Calculated properties

Within SevenNet-0 (machine-learned potential), CaLaPTe (space group R3m) is found to have a bulk modulus K of 52 GPa.

RbCuGaF6 (space group P312) was studied in DFT (PBEsol), where its E$_f$ equals -2.3 eV per atom.

SnZrTi2O8 (space group P422) was studied in PBEsol+DMFT, where its computed bandgap energy equals 3.0 eV.

A15 Nb3Sn (space group Pm-3n) (+3% biaxial strain in the (001) plane, other dimensions held) was studied in DFT (PBEsol), where its DOS near E$_F$ (about ±0.2 eV) equals 1.349 states/eV per atom and its average in-plane normal stress (+ tensile, − compressive) equals 9.925 GPa.

alpha-krypton difluoride (space group #139) was studied in HSE06+D3, where its effective mass of electrons equals 1.15 m0.

Within TASK, tetragonal ordered In$_{0.5}$Ga$_{0.375}$Al$_{0.125}$Sb (space group #115) (remark: doubtful) is found to have a k at 589 nm of 0.722 and a refractive index at 193 nm of 1.241.

Within DFT (r2SCAN), monoclinic AuAg$_2$RbS$_2$ (space group #12) (C2/m ordered phase, 33% dissimilar pairs) is found to have an effective mass of electrons of 0.40 m0.

Within DFT (PBEsol), rhombohedral Al$_4$HgAs$_4$S (space group #160) (constrained to the HgGa$_4$As$_4$S lattice) is found to have an effective mass of electrons of 0.12 m0.

tetragonal hafnium dioxide (space group #137) (-0.8% [110] uniaxial strain) was studied in DFT (PBEsol), where its energy relative to the unstrained structure equals 1.106 meV per atom and its uniaxial stress (tension positive) equals -3.787 GPa.

Within DFT (PBEsol), Li2MnSnS4 (space group Pc) is found to have an effective mass of electrons of 0.95 m0.

Within MS-PBEl, delta′-dititanium nitride is found to have a DOS near E$_F$ (about ±0.2 eV) of 0.434 states/eV per atom.

tetragonal Fe$_5$ZrNb$_4$ (space group #123) (pressurized to 6 GPa) was studied in N12, where its total magnetic moment per atom equals 0.4 μB per atom.

Within DFT (r2SCAN), tetragonal CuPdAsO (space group #129) (+1.5% (001) biaxial strain) is found to have a computed bandgap energy of 0.0 eV.

tetragonal Al$_3$Co$_3$NbTa (space group #99) was studied in DFT (PBEsol), where its V/N equals 14 Å³ per atom.

Within r2SCAN+rVV10, CMn2 (space group P-3m1) is found to have a total magnetic moment per atom of 1.7 μB per atom.

Sc2InGaN4 (space group Pm) was studied in DFT (r2SCAN), where its V/N equals 14 Å³ per atom.